Calculated properties

| Crystal | Space group | Case | Method | WF [eV] |
|---|---|---|---|---|
| CeV2O5 | Pbam | (101)-oriented surface | DFT-r2SCAN | 3.4 |